DFT-PBEsol run on Co3RuNi4 (space group P4/mmm) finished: magnetic moment = 0.94 μ_B/atom
DFT (r2SCAN) run on Ga₂InPAs₂ (space group Imm2) finished: effective mass of electrons = 0.06 m_0
DFT (r2SCAN) run on NiAgAs (space group F4̄3m) (remark: without LO-TO splitting) finished: ω_max(Γ) = 224 cm-1
DFT (LDA) run on hexachlorobenzene (C₆Cl₆), ε_biax = +1% in the (100) plane, all other strains zero (remark: doubtful) finished: effective mass of electrons = 4.85 m_0
PET-OMat-S (machine-learned potential) run on Ti₄Co₃IrSb₄ (space group P4̄3m) finished: formation enthalpy = -0.68 eV per atom
DFT (r2SCAN) run on TiPtAl₂ (space group P4/mmm) finished: c13 = 134.3 GPa, c33 = 184.4 GPa, c44 = 115.7 GPa, polycrystalline Poisson's ratio ν (Hill average) = 0.309, longitudinal sound velocity v_l (polycrystalline) = 5.453 km/s, speed of sound (shear waves, polycrystal) = 2.867 km/s
GW (G0W0 from r2SCAN) run on K₂CdGeSe₄ (space group I4̄) finished: theoretical bandgap energy = 3.06 eV
DFT (r2SCAN) run on BaSi₄O₉ (space group P6̄c2) finished: formation enthalpy = -3.14 eV per atom
rev-vdW-DF2 run on ZrS₃ (space group P2₁/m), under +2.25% shear between [001] and [010] finished: effective mass of electrons = 0.77 m_0
DFT-PBEsol run on RuCoCuAl (space group P4mm), under +2.25% shear between [001] and [110] finished: theoretical bandgap energy = 0.00 eV
DFT (r2SCAN) run on WMoIrRh (space group Pmmm) finished: formation enthalpy = -0.25 eV per atom
SCAN run on InAl₂P₃ (space group C2/m), pressure: 1 GPa (remark: doubtful) finished: harmonic average of the effective mass of holes over crystal directions = 0.363 m_0
r2SCAN-L run on SbICl₆ (space group P4̄2₁m) (remark: doubtful: it includes the strain energy of another functional's geometry) finished: formation enthalpy = -0.56 eV per atom
DFT-PBEsol run on ordered Rb₁.₅KLi₀.₅Sb (space group R3̄m) finished: formation enthalpy = -0.43 eV per atom
DFT (r2SCAN) run on MnCo₄In₃ (space group R3̄m), under biaxial strain of +1% in the (0001) plane finished: density of states within about 0.2 eV of the Fermi energy = 0.899 states/eV per atom, spin polarization ratio near the Fermi energy = -51.33 %, largest on-site spin moment = 3.682 Bohr magnetons
DFT (r2SCAN) run on CrMnPt6 (space group P4/mmm) finished: unit-cell edge length a = 3.909 Å, unit cell dimension c = 7.800 Å, crystal density = 17.80 g cm⁻³, mean nearest-neighbor separation = 2.754 Å, min. Pt–1NN distance = 2.751 Å, longest Pt–X distance (X = first-shell neighbor) = 2.771 Å
hybrid DFT (HSE06) run on ordered Ta₀.₁₂₅Nb₀.₈₇₅ (space group I4/mmm) finished: lowest ω_opt(Γ) (< 0 if imaginary) = 99.75 cm-1
QSGW run on K₂MgCl₂I₂ (space group I4/mmm), pressure: 1.5 GPa finished: theoretical minimum direct band gap = 7.030 eV, median photon energy of the optical transitions = 11.46 eV
DFT-PBEsol run on CsMgBiCl₆ (space group P312), pressure: 3 GPa finished: theoretical minimum direct band gap = 3.663 eV
DFT (LDA) run on Mn2IrO4 (space group Imma), Imma order with 62% unlike pairs (remark: not the ground state; doubtful: it includes the strain energy of another functional's geometry) finished: formation enthalpy = -1.17 eV per atom
r2SCANh run on EuAgTeF (space group P4/nmm), +3% uniaxial strain along [110] finished: largest on-site spin moment = 6.619 Bohr magnetons
hybrid DFT (HSE06) run on Al₂SSe₂ (space group I4₁md), ε_[110] = -2.4%, uniaxial finished: unit-cell edge length a = 6.957 Å, unit cell dimension c = 11.28 Å, crystal density = 2.971 g cm⁻³, mean nearest-neighbor separation = 2.286 Å, min. S–1NN distance = 2.202 Å, longest S–X distance (X = first-shell neighbor) = 2.202 Å
DFT-PBEsol run on TiIr4Ge3 (space group I4/mmm) finished: density of states within about 0.2 eV of the Fermi energy = 0.860 states/eV per atom
DFT (LDA) run on pyrite PtN₂ finished: harmonic average of the effective mass of holes over crystal directions = 0.276 m_0